Computed values

DFT-r2SCAN run on Sn2Si3Ge3 in Pm, -1% uniaxial strain along [001] finished: calculated energy gap = 0.24 eV
DFT-HSE06 run on Cs2PdF3Cl in Amm2 finished: calculated energy gap = 3.96 eV
DFT-HSE06 run on BaAg2Si2 in #139, (110) biaxial strain, ε∥ = +2%, ε⊥ = 0 finished: calculated energy gap = 0.00 eV
AM05 run on Tl2ZnGeS4 in #121, with the lattice vectors of Tl2CdGeS4 finished: calculated energy gap = 0.81 eV
DFT-HSE06 run on SiTe2 in Fdd2 finished: calculated energy gap = 1.91 eV
QSGW run on Li2HfN2 in #164 finished: calculated energy gap = 3.55 eV
r2SCAN+rVV10 run on ordered Ir2Ge0.5Si0.5 in #99 finished: calculated energy gap = 0.00 eV
r2SCAN+rVV10 run on TlSe-type In0.5Ga0.5Te in #140 finished: calculated energy gap = 0.00 eV
DFT-HSE06 run on AlB2N3 in #44, at 5 GPa finished: calculated energy gap = 4.50 eV
DFT-HSE06 run on Sc2Co3Al in R-3m (remark: doubtful: it relaxed to a cell whose proportions differ from the given one's by over 8%) finished: calculated energy gap = 0.00 eV
PBEsol+SOC run on MnCo2Al in #225, (111) biaxial strain, ε = +2.4% finished: calculated energy gap = 0.00 eV
LC-ωPBE run on Na2ThAs2 in #164, (11-20) biaxial strain, ε = +2.4% finished: calculated energy gap = 5.88 eV